Simulation summary

Task: estimate the r²SCAN result for F diffusion along the Rh(111)/N-terminated WC-type TaN(0001) coincidence interface (16:13 supercell match, relative rotation 13.9°, with the strain (1.5% and 1.5%) applied to TaN) (remark: this method missed its lab check; an idealized interface; some host atoms leave their sites in the lowest form; the defect probably lies lower away from the interface).
Answer: change in diffusion activation energy from bulk to boundary (direction of lowest activation energy) -0.48 eV and activation energy in the easiest direction minus the bulk value, plus the segregation energy -2.38 eV